Calculated properties

C16H12K2N4O22U (P-1) / r2SCAN+U / volume: 11.5 Å³/atom
tetragonal TbB₄ (P4/mbm, #127) / r²SCAN / mean Bader charge (Tb): 1.69 e / mean Bader charge (B): -0.42 e
rhombohedral ErAl₃ (R3̄m, #166) / r²SCAN / colour CIELAB (L*): 83 / colour CIELAB (a*): 1 / colour CIELAB (b*): 0.00 / colour CIELAB (C*): 1
orthorhombic SrRhSb₂ (Cmcm, #63) / r2SCAN+rVV10 / elastic constant (C44): 26.5 GPa / elastic constant (C55): 21.8 GPa / elastic constant (C66): 21.9 GPa
monoclinic Ni₆RhGa (C2/m, #12) / r2SCAN with spin–orbit coupling / magnetic anisotropy constant: 0.49 MJ/m³ / magnetic anisotropy energy: 0.039 meV per magnetic atom / magnetic anisotropy field: 2.3 T / magnetic hardness parameter: 1.47 / bound on the energy product: 57 kJ/m³ / spin magnetisation: 0.53 T
monoclinic C₉H₁₆N₂O₆ (Cc, #9) / r2SCAN+rVV10 / energy above hull: 141 meV/atom / cohesive energy: 4.56 eV/atom / density: 1.53 g/cm³
tetragonal Sc₂Rh₅SiB₂ (P4/mbm, #127) / r²SCAN / states at the Fermi level: 0.20 per eV per atom
Mn5SnO8 (C2) / r2SCAN+U / shear modulus: 48.4 GPa / Young's modulus: 131 GPa / Poisson ratio: 0.35 / density: 5.22 g/cm³ / hydrostatic bulk modulus: 142 GPa / universal anisotropy index: 0.66
tetragonal CrIr₂Pt (P4/mmm, #123) / r²SCAN / electrons per atom (filled shells, Cr 3d): 5.0 / band centre from the Fermi level (filled shells, Cr 3d): -2.45 eV / electrons per atom (filled shells, Ir 5d): 7.9 / band centre from the Fermi level (filled shells, Ir 5d): -3.52 eV / electrons per atom (filled shells, Pt 5d): 8.8 / band centre from the Fermi level (filled shells, Pt 5d): -4.53 eV
orthorhombic NpOCl₂ (Immm, #71), 237Np Mössbauer spectrum / r2SCAN+rVV10 / isomer shift against NpAl2 (Np): -2 mm/s
monoclinic Co₂Ni₂Ir₅ (C2/m, #12) / r²SCAN / nearest neighbours (Co–Co): 2.47 Å / nearest neighbours (Ni–Ir): 2.57 Å / nearest neighbours (Co–Ir): 2.61 Å
triclinic C₂₂H₂₀CuN₄O₆ (P1̄, #2) / r2SCAN+rVV10 / other spins edge below the valence band top: 0.71 eV / other spins edge above the conduction band bottom: 0.02 eV